First-principles data

We ran MACE-MPA-0 (machine-learned potential) on CuAlSi₂O₆ [C2/c, #15] and found that its energy of formation is -2.61 eV/atom.
When GaInO₃ II is calculated with LDA (remark: without LO-TO splitting), the top optical phonon is 671 cm-1.
We ran WC on TiMo [Cmmm] and found that its density of states at the Fermi level is 1.195 states/eV per atom and its mean Fermi velocity is 4.408 10⁵ m/s.
When ZrNbO₄ [P4/mmm, #123] (applied [110]–[001] shear of +2.25%) is calculated with optB88-vdW, the density of states within about 0.2 eV of the Fermi level is 0.726 states/eV per atom.
When ordered W₀.₃₇₅Mo₀.₆₂₅N [P3̄m1, #164] is calculated with r²SCAN, the lattice constant a is 2.850 Å, the lattice constant c is 22.96 Å, the density is 11.75 g/cm³, the mean distance to the nearest neighbour is 2.158 Å, the shortest distance from Mo to its first shell of neighbours is 2.146 Å and the longest distance from Mo to its first shell of neighbours is 2.255 Å.
We ran MACE-MPA-0 (machine-learned potential) on Na₂NiO₂ [I4/mmm, #139] (remark: doubtful: it relaxed to a cell whose proportions differ from the given one's by over 8%; without LO-TO splitting) and found that its top optical phonon is 764 cm-1.
When CSi₉ [I4̄, #82] is calculated with PET-OMat-S (machine-learned potential), the lowest optical phonon at the zone centre (negative if imaginary) is 181.0 cm⁻¹.
When MnFe₂PtCo₈ [Pmm2, #25] is calculated with LDA (remark: doubtful: it includes the strain energy of another functional's geometry), the energy of formation is 0.03 eV/atom.
When CCoTS [Fmm2, #42] (+2% [010] uniaxial strain) is calculated with PBEsol, the largest spin moment on one atom is 1.819 μB, the energy relative to the unstrained cell is 1.850 meV/atom and the uniaxial stress, positive in tension is 1.693 GPa.
We ran LDA on ordered In₀.₅Al₀.₅P₀.₅Sb₀.₅ [Pmm2, #25] (same cell size and shape as InGaPSb) and found that its shear modulus (Hill average) is 31.74 GPa, its Young's modulus (Hill average) is 81.62 GPa, its Poisson's ratio (Hill average) is 0.286, its longitudinal speed of sound in a polycrystal is 4.767 km/s and its transverse speed of sound in a polycrystal is 2.610 km/s.
When ZrNbNi₂ [Pm, #6] is calculated with PET-OMat-S (machine-learned potential), the shear modulus (Hill average) is 46.48 GPa, the Young's modulus (Hill average) is 127.0 GPa, the Poisson's ratio (Hill average) is 0.366, the longitudinal speed of sound in a polycrystal is 5.256 km/s, the transverse speed of sound in a polycrystal is 2.415 km/s and the elastic Debye temperature is 323.5 K.
We ran PBEsol on Au₃Ag₃Ga₂ [P6̄m2, #187] and found that its volume is 16.6 Å³/atom.